SiO₂ on the {0001} faces of 4H-SiC, Si atom (bonded to 4 C at 1.81 to 1.90 Å; bonded to the added C; 5.8 Å into the 4H-SiC from the interface at the Si face (0001) of 4H-SiC) at interstitial C (charge -2; 6.6 Å into the 4H-SiC from the interface at the Si face (0001) of 4H-SiC) in a stack
functional: HSE06 ΔSCF
remark: atoms' shifts narrowly missed their lab check; one small model of the interface; the frozen core made Si's shifts 12% too large in test molecules
core-level Si 2p binding-energy shift (relative to the same atom without the defect): -1.09 eV

SiO2 on Si(110), Si atom (bonded to 1 O at 1.61 Å and 3 Si at 2.33 Å; bonded to the added O; 6.4 Å into the Si from the interface) at interstitial O (charge 0; 7.9 Å into the Si from the interface) in a stack
functional: r²SCAN ΔSCF on HSE06 geometries
remark: atoms' shifts narrowly missed their lab check; one small model of the interface; the frozen core made Si's shifts 12% too large in test molecules
core-level Si 2p binding-energy shift (relative to the same atom without the defect): 0.59 eV